TmZnSn [P63/mmc] / PBEsol / volume 21.9 Å³/atom